DFT results

We ran RPBE + dilute-defect thermodynamics on hexagonal TaSi2 (space group P6_222) (0.2 at.% Ta-rich) (remark: the same calculation in r2SCAN missed its lab check on diffusion in compounds; a lower path may exist) and found that its effective activation energy of Ta vacancy diffusion along the c axis at 300 °C (formation + migration) is 8.54 eV, its Q_eff ∥ c (300 °C, Si antisite-vacancy pair, formation + migration) is 13.18 eV, its Q_eff for c-axis diffusion via divacancies at 300 °C, E_f + Em is 7.16 eV and its c-axis effective activation energy for diffusion mediated by Ta interstitials at 300 °C, E_f + Em is 5.57 eV.